First-principles data

TiSi2 (Cmcm), free-standing 1.04 nm diameter [100] nanowire, 21 atoms per repeat, as Ti7Si14, 300 K, current along the wire
functional: PBEsol on rescaled r2SCAN geometries
remark: not checked against measurements
ballistic-limit conductance (chemical potential shift Δμ = -0.2 eV): 6.64 G₀
ballistic-limit conductance (chemical potential shift Δμ = -0.1 eV): 7.44 G₀
ballistic-limit conductance (chemical potential shift Δμ = +0.1 eV): 4.35 G₀
ballistic-limit conductance (chemical potential shift Δμ = +0.2 eV): 1.46 G₀

hydroxylated (101) face of α-cristobalite SiO$_{2}$ with 4.9 OH nm⁻² present as single silanols, band of the rock of CH3 bonded to C (the 3rd highest in wavenumber of 5 such; one mode per cell) at the reacting site after the step O-HfCl3* + tBuOH → O-HfCl2(OtBu)* + HCl (earlier: HfCl4 binds at O-H and loses Cl as HCl), cell area 1.6 nm²
functional: r2SCAN+rVV10
remark: such values missed their lab check in r2SCAN+rVV10; the product may have lower forms
harmonic frequency ω: 957 cm-1
harmonic frequency ω of the deuterated analog (D for H): 726 cm-1

2H-AlN, gallium-for-aluminum substitution neighboring a nitrogen vacancy, charge 0, spin 1/2, about C1 symmetry, nucleus: N with 3 Al at 1.86 to 1.88 Å and 1 Ga at 1.97 Å, 1.97 Å from the atom with the most spin
functional: DFT-HSE06
smallest-magnitude principal value of the ¹⁴N hyperfine tensor: 16.3 MHz
principal component of A(¹⁴N) with the second-largest magnitude: 16.4 MHz
¹⁴N hyperfine A-tensor eigenvalue with the largest absolute value: 23.4 MHz
core polarisation term of the ¹⁴N isotropic HFCC: -1.96 MHz

isolated Sb atom on 2×1-reconstructed Si(100) with each dimer atom capped by one H, not reacted with the substrate
functional: HSE06+D3(BJ)//r2SCAN+rVV10
remark: the same calculation in r2SCAN+rVV10 missed its lab check; rests on an intact structure that is metastable against reacting with the surface
energy required to remove the adatom from the surface to vacuum as a free atom: 0.45 eV

CH$_{3}$CH(CH$_{3}$)OH(ads) → CH$_{3}$CH(CH$_{2}$)OH(ads) + H(ads) on acetylacetonate-covered Mo(110) (2.3 ligands/nm²), 1.75 nm² cell, acac: acetylacetonate
functional: rev-vdW-DF2
remark: this method missed its lab check on clean surfaces' barriers; the layer has a lower arrangement that the search missed; the clean surface's cell may differ in width
E$_{TS}$(covered) − E$_{TS}$(clean), both relative to the gas phase: 0.57 eV

monoclinic HfO$_{2}$ (P2$_{1}$/c), indium-for-hafnium substitution neighboring a lutetium-for-hafnium substitution, μ$_{tot}$(q = -1) = 1 μB, μ$_{tot}$(q = -2) = 0 μB, q = -2 in a metastable atomic configuration
functional: HISS + one-dimensional multiphonon theory with HSE06 coupling
remark: one charge is never the lowest (negative U); the pair isn't bound at some charges; the host also self-traps holes; from an extrapolated curve; near or past the s-wave limit, so it only shows fast capture; such values missed their lab check badly, and real capture can be far faster
direct nonradiative multiphonon hole capture cross section at T = 300 K, initial charge state -2: 2.7e-12 cm²

CoSi (P2$_{1}$3), self-supporting film (orientation (111), thickness 1.77 nm), Co-terminated upper face with the next Si layer 0.71 Å below the cut, dissimilar lower face, 28 atomic layers, I ∥ [10$\bar{1}$] at 300 K
functional: RPBE on rescaled r2SCAN geometries
remark: not checked against measurements; functionals differ widely on its moments
Sharvin conductance per unit width with E$_{F}$ shifted by -0.2 eV: 3.70 G₀/nm
Sharvin conductance per unit width with E$_{F}$ shifted by -0.1 eV: 2.65 G₀/nm
Sharvin conductance per unit width with E$_{F}$ shifted by +0.1 eV: 4.39 G₀/nm
Sharvin conductance per unit width with E$_{F}$ shifted by +0.2 eV: 3.43 G₀/nm

single Sc atom on freestanding monolayer 1H-WS$_{2}$ with one W and three adjacent S atoms removed from the upper face
functional: r2SCAN+rVV10
remark: not checked against measurements; leaving the opening costs more
energy barrier for penetration through the sheet from above, measured from the landing site: 0.35 eV
out-of-plane diffusion barrier across the sheet from the bottom side, from the landing site: 0.14 eV

Si$_{0.5}$Ge$_{0.5}$(100)-(2×1) with its dimer atoms each bearing one Cl, etch step (*Si)GeCl3 + Cl(g) → *Si• + GeCl4(g) (Cl• breaking the last Ge-Si back bond, from the Ge side; once the site has reacted with 2 Cl2), one Ge at the site coordinated before the step to Cl at 2.17, 2.18 and 2.19 Å and Si at 2.53 Å, 1.22 nm² simulation cell
functional: transition-state theory on HSE06-D3(BJ)//r2SCAN+rVV10
remark: this method missed its lab check on barriers; a lower path may exist; includes the strain of a crowded layer; one random arrangement of the alloy; semilocal DFT tends to lower or remove radicals' barriers; without the halogen atom's spin-orbit coupling
lg(r/s⁻¹) per free surface site at 25 °C, starting from the gas at a pressure of 1 Torr: -0.7
lg(r/s⁻¹) per free surface site at 250 °C, starting from the gas at a pressure of 1 Torr: 1.5
lg(r/s⁻¹) per free surface site at 600 °C, starting from the gas at a pressure of 1 Torr: 2.7

an O vacancy near the interface of monoclinic HfO2(001) on amorphous SiO2, 0.8 Å into the monoclinic HfO2 from interface 2
functional: TASK
remark: one site in one model; a metastable level in HSE06; the defect moves or rebonds away from this site; the same calculation in HSE06 missed its lab check
E$_{t}$ − E$_{V}$ (+2/+1, m-HfO$_{2}$): 4.14 eV
E$_{t}$ − E$_{V}$ (+1/0, m-HfO$_{2}$): 4.07 eV

wurtzite GaN (P6$_{3}$mc), calcium-for-gallium substitution neighboring a phosphorus-for-nitrogen substitution, μ$_{tot}$(q = +2) = 1 μB, μ$_{tot}$(q = +1) = 0 μB, q = +2 in a metastable atomic configuration
functional: HISS
remark: it has rearranged away from the named sites; one charge is never the lowest (negative U); such values missed their lab check
reorganization energy in charge state +2, from the optimized geometry of charge state +1: 0.68 eV
Huang–Rhys factor in charge state +2, starting from the geometry of charge state +1: 19
effective vibrational quantum ħΩ at charge +2 along the generalized coordinate Q between charge states +2 and +1: 31 meV
reorganization energy in charge state +1, from the optimized geometry of charge state +2: 0.83 eV
Huang–Rhys factor in charge state +1, starting from the geometry of charge state +2: 20
effective vibrational quantum ħΩ at charge +1 along the generalized coordinate Q between charge states +2 and +1: 36 meV

oxidation of the Si–Ge bond in the SiGe cluster model Si(OH)$_{3}$-Ge(GeH$_{3}$)$_{3}$ by HO$_{2}$⁻ in water, multistep oxidation in 1 M etchant with 3 extra explicit solvent waters
functional: r2SCAN-D4/SMD//B3LYP-D4
remark: this method missed its lab check
ΔG‡(TS1) vs. separated reactants (Si–O formation, 25 °C): 12.9 kJ mol⁻¹
Gibbs free energy of the intermediate (adduct) relative to the separated reactants at 25 °C: -9.3 kJ mol⁻¹
TS2 free energy at 25 °C referenced to infinitely separated reactants (Ge-O bond making, Si-Ge and O-O bond breaking, H transfer): -24.9 kJ mol⁻¹
G(product complex) − G(separated reactants) at 25 °C: -452.8 kJ mol⁻¹

zincblende GaSb, hydrogen in an interstitial position neighboring hydrogen in an interstitial position, charge 0, C1 but nearly Cs symmetry, local vibrational mode: the 3rd highest of 4, mainly a rattling of the whole H2 molecule
functional: PBEsol at r2SCAN's lattice
harmonic frequency calculated in the 64-atom host supercell with one k-point: 594 cm-1

bare monoclinic WO3(001), ordered monolayer of the phosphonic acid C7H9O3P (R-PO(OH)2 → RPO3H* + H*, R = benzyl, H* on a surface anion), 3.69 molecules per nm², 2 per cell
functional: r2SCAN+rVV10 on rev-vdW-DF2 geometries
remark: this kind of calculation missed its lab check; such changes were mostly too negative; protons moved, so the layer isn't quite the equation's product
work function shift relative to the uncoated surface, from the vacuum potential step in the absence of band bending: -1.79 eV

the aqueous cleavage of the Si-H bond of Si(OH)-H on an edge of a ten-atom cage cut from silicon and capped with H, as on a (100) face (a cluster model of silicon) by NH2O⁻, 3 further explicit waters, etchant at 1 mol/L, associative path
functional: PBE0-D3(BJ)/SMD//B3LYP-D4
remark: this method missed its lab check
largest free energy barrier at 25 °C measured from the reactants or any preceding minimum: 55.5 kJ mol⁻¹
log10 of the per-bond transition state theory rate in s⁻¹ at 25 °C in 1 M etchant: 3.1

bare Ir(111), ordered monolayer of the carboxylic acid C9H18O2 (R-COOH → RCOO* + ½ H2, R = octyl), 3.93 molecules per nm², 1 per cell
functional: r2SCAN+rVV10 on rev-vdW-DF2 geometries
remark: this kind of calculation missed its lab check; such changes were mostly too negative
overlayer-induced change in work function ΔW: -2.10 eV

Si_Zn-doped MgZnO$_{2}$ (Pmc21) at 6.25% site fraction, 1.3×10²¹ Si/cm³, periodically doped ordered alloy, neutral impurities, r2SCAN cell parameters from before doping, excluding SOC
functional: DFT-r2SCAN
remark: the same calculation in HSE06 missed its lab check
optical effective mass along a of the undoped host in the rigid-band approximation at the same electron concentration: 0.591 m₀
rigid-band optical effective mass of the undoped host along the b axis at the same electron density: 0.612 m₀
rigid-band optical mass m*$_{opt}$ along c of the undoped crystal at matched electron density: 0.599 m₀

Al(CH$_{3}$)$_{3}$···CH$_{3}$C(O)OH reactant complex on the gas-phase protonolysis pathway to Al(CH$_{3}$C(O)O)(CH$_{3}$)$_{2}$ + CH$_{4}$, singlet state
functional: ωB97M-V//ωB97X-D3(BJ)
remark: not checked against measurements
298 K enthalpy referenced to the isolated reactants: -90.0 kJ mol⁻¹

β-Si$_{3}$N$_{4}$(10$\bar{1}$0) with 4.5 NH$_{2}$/nm² and 4.5 NH/nm², band of the scissor of NH2 bonded to Si (mixed with the scissor of NH2 bonded to Hf and Si; the higher in wavenumber of 2 such; one mode per cell) at the reacting site after the step N-H* + Hf(NMe2)4 → N-Hf(NMe2)3* + HNMe2, cell area 1.3 nm²
functional: r2SCAN+rVV10
remark: the product may have lower forms
band composition (share of the assigned motion): 73 %

indium gallium oxide (amorphous, 1 In per 2 Ga), O atom (bonded to 3 Ga at 1.82 to 2.15 Å), pristine structure from quench run 6
functional: r2SCAN with semicore states
remark: such values missed their lab check; a learned potential made the glass
NQCC C_Q for ¹⁷O: 5.71 MHz

monoclinic Ga$_{2}$O$_{3}$, tin-for-gallium substitution neighboring a gallium vacancy, charge 0, spin 1, on the Ga site with 4 O at a mean 1.84 Å and the Ga site with 4 O at a mean 1.84 Å, about C2h symmetry, nucleus: Ga with 4 O at 1.82 to 1.86 Å, 4.28 Å from the atom with the most spin, mean of 2 alike
functional: DD-PBE0 on HSE06 geometries
⁶⁹Ga quadrupolar coupling constant C$_{Q}$: 15.5 MHz
spin-up minus spin-down electron count in the atom's Voronoi cell: 0.000 electrons

h-BN (P63/mmc), C on B's site next to a vacancy of B, at the measured lattice, charge -2
functional: DFT-r2SCAN
remark: such values missed their lab check, which had only other elements
initial-state ΔBE(B 1s) vs. defect-free crystal (single atom at r = 4.2 Å from defect center): -1.03 eV

rhombohedral perovskite LaAlO$_{3}$, oxygen vacancy, spin-polarized, total moment 0 μB at charge state +2 and 1 μB at charge state +1
functional: HISS
remark: such values missed their lab check
vertical emission energy for recombination of a conduction band electron with the defect in charge state +2: 0.68 eV
vertical absorption energy for exciting an electron from the defect at charge +1 to the conduction band: 3.28 eV
vertical emission energy for radiative capture of a hole by the defect in charge state +1: 2.88 eV
Franck-Condon photoionization energy for hole release from charge +2: 5.48 eV

gas-phase dissociative electron attachment e⁻ + Mg(OH)(hfac) → Mg(OH)⁻ + hfac, hfac: hexafluoroacetylacetonato
functional: r2SCAN-D4//ωB97X-D3(BJ)
remark: not checked against measurements
reaction threshold energy from thermochemistry at 0 K: 4.26 eV